Within DFT-HSE06, cubic ordered AlSb₀.₂₅P₀.₇₅ (space group #215) is found to have a bulk modulus of 80 GPa.

Within DFT-r2SCAN, orthorhombic SrPdP (space group #38) is found to have a bulk modulus of 81 GPa.

Within SevenNet-l3i5 (machine-learned potential), Al4N3P (space group Pm) is found to have a bulk modulus of 153 GPa.

Within PET-OMat-S (machine-learned potential), trigonal Fe₇Ni₂ (space group #164) is found to have a bulk modulus of 159 GPa.

tetragonal ordered FrNa₀.₇₅Li₀.₂₅Te (space group #121) was studied in PET-MAD-S 1.6 (machine-learned potential), where its bulk modulus equals 13 GPa.

Within DFT-r2SCAN, Y3Ga (space group Cmmm) is found to have a bulk modulus of 49 GPa.

Within PET-OMat-S (machine-learned potential), tetragonal PdPtAuZn (space group #139) is found to have a bulk modulus of 160 GPa.

Within PET-OMat-S (machine-learned potential), monoclinic BiAlTe₃ (space group #11) is found to have a bulk modulus of 14 GPa.

tetragonal CsRb₂In₉ (space group #119) was studied in PET-MAD-S 1.6 (machine-learned potential), where its bulk modulus equals 26 GPa.

Within DFT-PBEsol, hexagonal Mg₄IrRhGe₂ (space group #187) is found to have a bulk modulus of 104 GPa.

CoNi3 (space group P4/mmm) was studied in DFT-PBEsol, where its bulk modulus equals 232 GPa.

hexagonal Y₃Ir₂NiAl₃ (space group #189) was studied in MACE-MPA-0 (machine-learned potential), where its bulk modulus equals 93 GPa.